Computed values

- Ir2GaAl (P4/mmm): DFT-HSE06 computed band gap 0.0 eV
- Ge7Si3C4 (R3m): DFT-r2SCAN computed band gap 0.0 eV
- Mg4ZnCd3Hg4 (P-43m): HSEsol computed band gap 0.0 eV
- Pt2CuZn (Cmmm): rSCAN computed band gap 0.0 eV
- B2Al3P3Sb2 (R3m): DFT (LDA) computed band gap 0.0 eV
- BaSrTe2O6 (R-3): HISS computed band gap 5.6 eV
- TiAl2 (P6_222), on the lattice of TiSi2: DFT-r2SCAN computed band gap 0.0 eV
- AgHg2GaS4 (I-42m): r²SCAN+SOC computed band gap 0.5 eV
- Ba2CaO3 (Immm), on the lattice of Ba2SrO3: DFT-HSE06 computed band gap 3.6 eV
- MgZnPbSnS4 (P2/m): DFT-HSE06 computed band gap 0.4 eV
- Au2HgSiSSe3 (Cm): DFT-PBEsol (remark: doubtful: it relaxed to a cell whose proportions differ from the given one's by over 8%) computed band gap 0.4 eV
- Cs3RbTlBr5 (P1): DFT-PBEsol computed band gap 3.8 eV
- GaB4N4Sb (Imm2): HISS computed band gap 0.0 eV
- BaSr2CaTe4 (P2/m), -0.5% biaxial strain in the (100) plane: DFT-HSE06 computed band gap 2.3 eV
- CaIn2PbBr6 (R3), -3% uniaxial strain along [0001]: sX-LDA computed band gap 3.3 eV
- IrRh3 (Cmmm): DFT-HSE06 computed band gap 0.0 eV
- CaIrNiSi2 (I-4m2): DFT-HSE06 computed band gap 0.0 eV
- KTl2AlF6 (Fm-3m): DD-RSH-CAM+SOC computed band gap 7.8 eV
- AgBS2 (C2/m): DFT-HSE06 computed band gap 0.0 eV
- Y2CuGe (Amm2): DFT-HSE06 computed band gap 0.0 eV
- MgLuNO (P4/mmm): DFT-HSE06 computed band gap 2.1 eV
- HfMoN2 (Pnnm): DFT-r2SCAN computed band gap 0.0 eV
- ordered InAs0.25Sb0.75 (Pmm2): DFT-HSE06 computed band gap 0.2 eV
- SrRhGe3 (I4mm), at 5 GPa: HSE12 computed band gap 0.0 eV